Crystal	System	Theory	Remark	Lower limit of log_10[R_uptake(Pt(111))/R_uptake(SiO2)] at 250 °C	Lower limit of log_10[R_uptake(Pt(111))/R_uptake(SiO2)] at 400 °C	Lower limit of log_10[R_uptake(Pt(111))/R_uptake(SiO2)] at 550 °C	Upper bound on log10 of the uptake-rate ratio, Pt(111) to SiO2, at 250 °C	Upper bound on log10 of the uptake-rate ratio, Pt(111) to SiO2, at 400 °C	Upper bound on log10 of the uptake-rate ratio, Pt(111) to SiO2, at 550 °C
bare platinum(111) versus amorphous SiO2, OH coverage 4.1 nm⁻²	initial uptake of MoO2Br2 with no inhibitor, precursor at 10 Pa	transition-state theory on r2SCAN+rVV10 (no better than guessing on published processes)	this method missed its lab check on sticking probabilities; first steps on ideal surfaces, not a film's selectivity; one patch of a glass that a learned potential made; the limits are for a further step that takes 1 s or no time; the slab has a lower form; this approach missed its lab check on selectivity	2.2	2.8	1.0	4.6	4.7	4.7